Computed values

PBEsol predicts that ZrMg (Pm-3m) has a bulk elastic modulus of 75 GPa.
PET-MAD-S 1.6 (machine-learned potential) gives Ga3YN4 (P-43m) (on the lattice of Ga3InN4) a bulk elastic modulus of 193 GPa.
As measured, NaCl (Fm-3m) has a bulk modulus of 25 GPa (halite). PBE+D3 predicts that rock-salt NaCl has a bulk elastic modulus of 24 GPa.
PET-OMat-S (machine-learned potential) gives LuTaP2Cl2 (R-3m) a bulk elastic modulus of 56 GPa.